DFT results

Calculations on the Σ31 (7-32)[11-2] symmetric tilt grain boundary in CsCl-type RuAl with DFT-r2SCAN yield a closest Al-Al approach of 2.47 Å, a nearest-neighbor Al-Ru distance (shortest) of 2.37 Å and a closest Ru-Ru approach of 2.29 Å.
With DFT-r2SCAN, we obtain for Al (space group Fm-3m) (under a constant hydrostatic pressure of 4 GPa, in tension along [111], other stresses relaxed, stress and strain counted from the hydrostatic state) (remark: past the first instability in r2SCAN) a d_min(Al–Al) at peak stress (neighbor pairs of the unstrained lattice) of 2.69 Å and a largest separation of initially neighboring aluminum atoms at the highest stress reached of 3.24 Å.
Calculations on the Σ77 (645)[11-2] symmetric tilt grain boundary in CsCl-type NiAl with DFT-r2SCAN (remark: a lower structure may exist) yield a closest Al-Al approach of 2.69 Å, a nearest-neighbor Al-Ni distance (shortest) of 2.27 Å and a closest Ni-Ni approach of 2.34 Å.
With DFT-r2SCAN, we obtain for the Σ5 (210)[001] symmetric tilt grain boundary in CsCl-type IrAl a closest Al-Al approach of 2.71 Å, a nearest-neighbor Al-Ir distance (shortest) of 2.41 Å and a closest Ir-Ir approach of 2.64 Å.
With DFT-r2SCAN, we obtain for the Σ57 (227)[1-10] symmetric tilt grain boundary in CsCl-type RhAl a closest Al-Al approach of 2.64 Å, a nearest-neighbor Al-Rh distance (shortest) of 2.40 Å and a closest Rh-Rh approach of 2.58 Å.
With DFT-r2SCAN, we obtain for substitutional Al on Sc sites at the Σ5 (210)[001] STGB in L1₂ Al3Sc (2.68 solute atoms per nm²) a closest Al-Al approach of 2.58 Å, a nearest-neighbor Al-Sc distance (shortest) of 2.92 Å and an extra boundary-normal displacement of the grains compared with the clean boundary (positive = expansion) of -0.01 Å.
With DFT-r2SCAN, we obtain for the (431) twin boundary in θ-CuAl2 (remark: may include another fault beside the boundary) a closest Al-Al approach of 2.59 Å, a nearest-neighbor Al-Cu distance (shortest) of 2.45 Å and a closest Cu-Cu approach of 2.39 Å.